Crystal	Space group	Theory	net magnetic moment μ [Bohr magnetons per atom]
Ba2NiTiO5	P4/mmm	r2SCAN+rVV10	0.22
MoLi₄O₅	Cc	r2SCAN+rVV10	0.00
Rb₂Cl₄O₄	I4̄2m	HSE06 hybrid DFT	0.00
ZnPd₂Sb	Fm3̄m	r2SCAN meta-GGA	0.00
KNbWO6	R3m	r2SCAN meta-GGA	0.00
SnIrTa	F4̄3m	r2SCAN+rVV10	0.00
Cd₂MgSc	Fm3̄m	r2SCAN meta-GGA	0.00
InSiS	R3̄m	HSE06 hybrid DFT	0.00
CoScBC	P4/nmm	r2SCAN meta-GGA	0.00
Na4IrGe	I422	r2SCAN meta-GGA	0.00
HgBaNa₂Sb₂	P3m1	r2SCAN meta-GGA	0.00
Zn₄Sb₂S₇	Cm	r2SCAN+rVV10	0.00
BrCl₃	R3̄	r2SCAN+rVV10	0.00
GaVRu₂	Cmcm	GGA-PBE	0.00
V₂CeSrO₈	I4̄m2	r2SCAN meta-GGA	0.00
VTiYO₆	P2₁/c	r2SCAN meta-GGA	0.00